First-principles data

formula, system, functional, remark, q_Bader of the reacting O atom at the transition state [e], q_Bader of the reacting Si atom at the transition state [e], q_Bader of the reacting W atom at the transition state [e], q_Bader of the reacting Cl atom at the transition state [e]
a-SiO2 with an OH site density of 4.1 sites/nm², "reaction O-[C3H9Si]* + WCl5 → O-WCl4* + [C3H9Si]Cl at a full inhibitor layer of (dimethylamino)trimethylsilane (bound by SiMe3(NMe2) + H* → SiC3H9* + C2H7N; 2.8 per nm²), supercell area of 1.45 nm²", r2SCAN+rVV10, one patch of a glass that a learned potential made; the slab has a lower form, -1.45, 2.81, 2.40, -0.59